Calculated properties

cyclo[CCHCHCHCH] adsorbed on Mo(321) was studied in optB88-vdW//rev-vdW-DF2 (remark: the same calculation in rev-vdW-DF2 missed its lab check), where its formation energy referenced to gas-phase CH₄ and H₂ equals 3.63 eV.
Within HISS, chlorine interstitial in melt-quenched amorphous InGaZnO₄ (270 K/ps) (at a site where it rests at charge -1 as a chloride ion, with Cl bonded to Zn at 2.39 Å, In at 2.53 Å, Ga at 2.57 Å, Fermi level at the conduction band minimum, against ½Cl2) (remark: a learned potential made the glass; not checked against measurements; one site in one model; includes a lasting rearrangement of the glass) is found to have a formation energy at charge -1 of -1.79 eV.
Within rev-vdW-DF2, CH3NC(CH3)O adsorbed on Ru(10-11) (remark: this method missed its lab check) is found to have a formation energy ΔE_f with respect to gaseous CH₄, NH₃, H₂O and H₂ of 1.45 eV.